DFT results

Compound, Symmetry, Method, Remark, Mean atomic volume [Å3/atom]
monoclinic HfO8Ru2Ta, C2/m, GGA-PBEsol, doubtful, 11.3